Calculated properties

| Compound | Symmetry | Theory | Remark | Result |
|---|---|---|---|---|
| La5As4Bi | R-3m, #166 | PET-OMat-S (machine-learned potential) | - | shear modulus (Hill average) 32.19 GPa; Young's modulus (Hill average) 81.81 GPa; elastic constant C11 98.84 GPa; elastic constant C12 35.11 GPa; elastic constant C13 44.01 GPa; elastic constant C33 90.89 GPa |
| CoPt2Cu4 | P1, #1 | EAM (force field) | - | shear modulus (Hill average) 50.42 GPa; Young's modulus (Hill average) 137.5 GPa; highest zone-centre vibration of the computed cell 263.1 cm⁻¹; energy of mixing from Pt3Cu4 and Co3Cu4 in the R3 structure -20.34 meV/atom; Poisson's ratio (Hill average) 0.364; longitudinal speed of sound in a polycrystal 4.109 km/s |
| Fe3Ga2SiGe3 | Cmcm, #63 | SevenNet-0 (machine-learned potential) | - | shear modulus (Hill average) 25.87 GPa; Young's modulus (Hill average) 72.15 GPa; highest zone-centre vibration of the computed cell 370.2 cm⁻¹; energy of mixing from Fe3Ga2Si4 and Fe3Ga2Ge4 in the Cmcm structure -8.369 meV/atom; Poisson's ratio (Hill average) 0.394; longitudinal speed of sound in a polycrystal 4.489 km/s |
| Ba2CaB2Se6 | C2/m, #12 | PET-OMAD-S (machine-learned potential) | - | shear modulus (Hill average) 14.49 GPa; Young's modulus (Hill average) 38.12 GPa; highest zone-centre vibration of the computed cell 739.8 cm⁻¹; Poisson's ratio (Hill average) 0.315; longitudinal speed of sound in a polycrystal 3.415 km/s; transverse speed of sound in a polycrystal 1.773 km/s |
| ordered In0.5Ga0.5B2As3 | Cm, #8 | PBEsol | doubtful: it relaxed to a cell whose proportions differ from the given one's by over 8% | shear modulus (Hill average) 73.41 GPa; Young's modulus (Hill average) 178.2 GPa; highest zone-centre vibration of the computed cell 632.0 cm⁻¹; energy of mixing from GaB2As3 and InB2As3 in the Imm2 structure 9.426 meV/atom; Poisson's ratio (Hill average) 0.214; Vickers hardness (empirical estimate) 11.09 GPa |
| Sc5BiSb3Te | Cm | MACE-MPA-0 (machine-learned potential) | - | shear modulus (Hill average) 40.54 GPa; Young's modulus (Hill average) 100.2 GPa; highest zone-centre vibration of the computed cell 196.9 cm⁻¹; energy of mixing from Sc5Bi4Te and Sc5Sb4Te in the I4/m structure 1.319 meV/atom; Poisson's ratio (Hill average) 0.235; longitudinal speed of sound in a polycrystal 4.447 km/s |
| Bi2Te2Se | C2/m, #12 | PET-OMAD-S+D3(BJ) (machine-learned potential) | - | shear modulus (Hill average) 22.79 GPa; Young's modulus (Hill average) 58.24 GPa; Poisson's ratio (Hill average) 0.278 |
| BaPdZnAl | R3m, #160 | PET-OMAD-S (machine-learned potential) | - | shear modulus (Hill average) 22.01 GPa; Young's modulus (Hill average) 58.03 GPa; elastic constant C11 117.0 GPa; elastic constant C12 56.57 GPa; elastic constant C13 19.23 GPa; elastic constant C33 78.35 GPa |